Calculated properties

Formula	Symmetry	System	Theory	Remark	Result
4H-SiC	-	P–B complex (PSi–BC), 4H polytype, charge +1, spin 1/2, on the quasi-cubic site of C and the quasi-cubic site of Si, about C1 symmetry, nucleus: B with 1 P at 1.87 Å and 3 Si at 1.95 to 2.02 Å, part of the defect and with the most spin	r²SCAN on HSE06 geometries	in a test radical the isotropic part was over 25% off the all-electron value	isotropic ¹¹B hyperfine coupling constant 30.4 MHz; dipolar hyperfine coupling T of ¹¹B (A∥ = a$_{iso}$ + 2T) 19.7 MHz
monoclinic HfO$_{2}$	-	Nb–Ca complex (NbHf–CaHf), charge -2, spin 1/2, about C1 symmetry, nucleus: Hf with 7 O at 2.06 to 2.26 Å, 3.44 Å from the atom with the most spin	hybrid DFT (HSE06)	-	site spin magnetisation (Voronoi-cell integration) 0.004 electrons; N$_{d}$↑ − N$_{d}$↓ in the atom's PAW sphere 0.003 electrons
AlN(10$\bar{1}$0) with one OH on each surface Al atom and one H on each surface N atom	-	Cl atom (bonded to Al; accepting an H bond from O) of intact adsorbed AlMe2Cl, coverage 1.08 per nm²	r²SCAN ΔSCF on r²SCAN+rVV10 geometries	not checked against measurements; the surface is metastable, as it has a lower form	Cl 2p3/2 BE shift from gas-phase Al(CH3)2Cl Cl bonded to Al -1.90 eV; initial-state part of the Cl 2p3/2 shift (relative to Cl bonded to Al in gaseous AlMe2Cl) -0.68 eV; final-state (screening) part of the Cl 2p3/2 shift (relative to Cl bonded to Al in gaseous AlMe2Cl) -1.22 eV
fluorinated ZnO(10$\bar{1}$0) (wurtzite) with F at 11.9 per nm²	-	C atom (bonded to 2 C and N) of intact adsorbed aniline, coverage 0.75 per nm²	r²SCAN ΔSCF on r²SCAN+rVV10 geometries	its lab check passed, but had no case like this; the surface is metastable, as it has a lower form; a bond of the surface opens	binding energy E$_{b}$ of the carbon 1s level with respect to the vacuum level of the surface without adsorbates (calibrated to one measured line) 292.21 eV
alpha-AlF$_{3}$ (01$\bar{1}$2), 6-fold coordinated site	-	reaction Al* + 3 F* + CH3CN(g) → Al vacancy + AlF3(CH3CN)(g) at a top Al atom (originally bonded to 6 F), 1.92 nm² cell	ωB97M-V//r²SCAN+rVV10	not checked against measurements	overall reaction energy, normalised to the number of atoms removed 4.12 eV
splitting of C$_{2}$H$_{5}$* into CH$_{3}$* + CH$_{2}$* on the mixed cobalt/silicon-terminated CoSi$_{2}$(110) surface	-	-	rev-vdW-DF2	not checked against measurements	Δ$_{r}$E for separately adsorbed species -0.23 eV
gas-phase CH4 activation by IrCl3 through oxidative addition to yield IrH(CH3)Cl3	-	-	CCSD(T)//ωB97X-D3(BJ)	the same calculation in ωB97M-V missed its lab check on transition metals' reaction enthalpies; a species has a lower, rearranged form; strong spin-orbit coupling is left out	ΔH$_{r}$(T = 298 K) -2.7 kJ mol⁻¹
hexagonal TiB$_{2}$	P6/mmm	vacancy-mediated migration of Zr, on Ti's site, paired with a vacancy of Ti, rich limits set by the pure elements or spontaneous vacancies, ignoring other compounds	PBEsol on r²SCAN geometries	the same calculation in r2SCAN missed its lab check; may not be converged with the cell's size; diffusion in real samples may be far faster	diffusion activation energy at the equilibrium vacancy concentration under Ti-rich conditions 12.05 eV; diffusion activation energy at the equilibrium vacancy concentration under B-rich conditions 8.66 eV
wurtzite-type Zn$_{0.67}$Mg$_{0.33}$O containing Ga at 8.33% of cation sites and charge-balancing cation vacancies at 4.17% of cation sites	-	stress-free, one quasi-random Zn26Mg16Ga4O48 cell, single domain	DFT (LDA)	the same calculation in r2SCAN+rVV10 missed its lab check	piezoelectric charge constant d33 27.7 pm/V; piezoelectric charge constant d31 -11.1 pm/V; piezoelectric charge constant d15 -11.3 pm/V; effective thin-film piezoelectric constant d33,f, clamped in plane, along c 12.36 pm/V
Ru(0001) with a (2×2) O adlayer at quarter-monolayer coverage in hcp hollows	-	band of the C-C stretch of CH bonded to two C and Ru (mixed with the bend of CH bonded to two C and Ru; the 2nd highest in wavenumber of 4 such; 2 modes per cell) at the reacting site after the step RuCp2 → Ru(C5H5)* + C5H5*, 1.0 nm² cell	r²SCAN+rVV10	the product may have lower forms	average length of the stretching bonds 1.449 Å; Cartesian interatomic force constant along the bond 23.9 eV/Å²; relative contribution of the named vibration to the band 61 %
MgAl$_{2}$O$_{4}$ spinel	-	P-on-Al substitution (PAl)	r²SCAN with HSE06 band edges	-	ZPL for capture of a valence-band hole (initial charge state 0) 4.15 eV; d$_{FC}$ (hole capture, initial charge state 0) 1.73 eV; mean phonon energy ħω for hole capture at q = 0 67 meV; lower bound on the HR factor for hole capture at charge 0 26.0; classical hole capture barrier (q = 0) 0.85 eV; full width at half maximum of the emission band at 300 K for hole capture at charge 0 0.86 eV
Ta(NMe2)5 adsorbed on Si(111), with one Cl on each top Si atom	-	coverage 0.87 per nm², intact	rev-vdW-DF2//r²SCAN+rVV10	not checked against measurements; the gap nearly closes, so it's sensitive to the cell and method	adsorbate binding energy E$_{b}$ (more negative = stronger binding) -0.58 eV
CH$_{3}$OH adsorbed on a (111) iridium surface already carrying 3.1 acetylacetonate groups per square nanometer	-	1.61 nm² cell, acac: acetylacetonate	RPBE//rev-vdW-DF2	the same calculation in rev-vdW-DF2 missed its lab check on clean surfaces; the layer has a lower arrangement that the search missed; the search may have missed a lower arrangement of the layer	adsorption energy ΔE$_{ads}$ (exothermic negative) 0.07 eV
O$_{2}$ on the (101) surface of α-cristobalite SiO$_{2}$ carrying 4.9 NH$_{2}$ groups per nm²	-	coverage 0.61 per nm², intact	HSE06-D3//r²SCAN+rVV10	not checked against measurements; the surface is metastable, as it has a lower form	adsorbate binding energy E$_{b}$ (more negative = stronger binding) -0.12 eV
[Sr(H$_{2}$O)$_{9}$]²⁺(aq) + C$_{10}$H$_{12}$N$_{2}$O$_{8}$⁴⁻(aq) ⇌ [Sr(C$_{10}$H$_{12}$N$_{2}$O$_{8}$)(H$_{2}$O)$_{3}$]²⁻(aq) + 6 H$_{2}$O	-	ligand, in any protonation state: ethylenediaminetetraacetate	ωB97M-V/SMD//B3LYP-D4 with 12 explicit outer waters	this method missed its lab check; the method's mean absolute error on like measurements is 2.5 log units	log stability constant (log₁₀ K) at 25 °C 20.6; ΔG°_rxn(25 °C) -117.4 kJ mol⁻¹
V_C near the nitrided SiO$_{2}$/4H-SiC interface on the polar faces	-	0.8 Å into the 4H-SiC from interface 2, the C face, (000-1), of 4H-SiC against nitrided SiO2, at a site bonded to 1 O + 3 Si	DFT (r2SCAN)	one site in one model; one charge is only metastable; the same calculation in HSE06 missed its lab check	E$_{t}$ − E$_{v}$ (0/-1), 4H-SiC 2.86 eV; E$_{t}$ − E$_{v}$ (-1/-2), 4H-SiC 3.00 eV
the reaction AlI3* → AlI2* + I* on Al/Ni-terminated NiAl(110) precovered with 3.0 Me-amd per nm²	-	1.64 nm² cell, Me-amd: N,N'-dimethylacetamidinate	harmonic transition-state theory on rev-vdW-DF2	this method missed its lab check on clean surfaces' barriers; any barrier to entering the layer is left out; no saddle, as the path falls straight to the products; may be too fast, as any rise to the separated fragments isn't counted	log10 of the reactive sticking probability at 300 °C, assuming no blocking by the layer -2.4
amorphous 1:3:2 indium-gallium-zinc oxide	-	O atom (bonded to 2 In, 1 Ga and 1 Zn; 2.79 Å from the defect) at an O vacancy holding one H (charge +1; as H on metal; the missing O was bonded to 2 In, 1 Ga and 1 Zn; nearest metals In at 2.0 Å, Zn at 2.1 Å, In at 2.4 Å, Ga at 3.0 Å and Ga at 3.3 Å)	DFT (r2SCAN)	not checked against measurements; a learned potential made the glass; without the cell's charged background, about 0.2 eV higher per unit of positive charge; with the core hole its sign may differ	ΔE$_{B}$(O 1s, initial state) with respect to the pristine-film O average 0.25 eV; ΔE$_{B}$(O 1s, initial state) with respect to the same site in the defect-free cell 0.48 eV
amorphous gallium zinc oxide with an atomic Ga:Zn ratio of 1:5	-	O atom (bonded to 1 Ga and 2 Zn; 2.81 Å from the defect) at an O vacancy holding two H (charge 0; as two H on metals; the missing O was bonded to 1 Ga and 3 Zn; nearest metals Ga at 1.8 Å, Zn at 2.0 Å, Zn at 2.7 Å, Zn at 2.8 Å and Zn at 3.1 Å)	HSE06 on r²SCAN geometries	such values missed their lab check; a learned potential made the glass	oxygen-17 quadrupolar coupling C_Q 5.15 MHz
γ-InSe (R3m) with Zn on 6.25% of the In sites (1.1×10²¹ cm⁻³)	-	bulk layered crystal, periodic array of neutral dopants, site beside 3 Se and 1 In (in its layer's lower half, along z), at the undoped r2SCAN+rVV10 lattice, site symmetry 3m, no spin-orbit coupling	r²SCAN on r²SCAN+rVV10 geometries	not checked against measurements; another form is close in energy, and other methods may prefer it	M$_{rms}$·V$_{cell}$ for dopant scattering of holes (q = 0.37 Å⁻¹, states 0.61 eV from E$_{v}$) 210 eV Å³
P_Zr substitutional defect in amorphous Zr$_{41}$Si$_{11}$N$_{48}$	-	mean over sites	DFT (r2SCAN)	not checked against measurements; a learned potential made the glass; some hops don't start from their lowest state; sites were chosen for an easy hop of the host's atom	E$_{m}$ (hop into adjacent Zr vacancy) 1.06 eV
ScF$_{3}$(100), fivefold site	-	reaction Sc* + 3 F* + 3 Hacnac(g) → Sc vacancy + Sc(acnac)3(g) + 3 HF(g) (acnac = 4-iminopent-2-en-2-olate) at a top Sc atom (originally bonded to 5 F), 1.62 nm² cell	RPBE//r²SCAN+rVV10	r2SCAN+rVV10 missed its lab check on which materials etch; includes a rearrangement of the surface; the vacancy's form may be peculiar to r2SCAN+rVV10	overall reaction energy, normalised to the number of atoms removed 5.21 eV
bare θ-TaN(0001), Ta termination	-	ordered monolayer of the phosphonic acid C10H6F17O3P (R-PO(OH)2 → RPO3H* + ½ H2, R = 1H,1H,2H,2H-perfluorodecyl), 3.36 molecules per nm², 1 per cell	rev-vdW-DF2	not checked against measurements; the uncoated surface has a lower, rebuilt form; a packing that reacted further is lower, so the layer may not last	monolayer formation energy per molecule from the uncoated substrate and the vapor (negative values favorable) -3.50 eV; reaction energy per unit area relative to the uncoated surface and gas-phase molecules (negative = favorable) -11.8 eV/nm²
Te-site-doped 2H-MoTe$_{2}$ (P63/mmc) with an atomic ratio Si/(Te + Si) of 2.08% (5.4×10²⁰ cm⁻³)	-	bulk layered crystal, periodic array of neutral dopants, at the undoped r2SCAN+rVV10 lattice, no spin-orbit coupling	TASK on r²SCAN+rVV10 geometries	not checked against measurements	VBM shift upon doping, with host-core alignment -0.019 eV; fraction of spectral weight preserved at the valence band edge 95 %; atom-projected weight of Si at the valence band edge E$_{V}$ 0.1 %; ΔE$_{C}$ on doping (host-core aligned) -0.006 eV; Bloch character retained by the conduction band edge 90 %; atom-projected weight of Si at the conduction band edge E$_{C}$ 0.2 %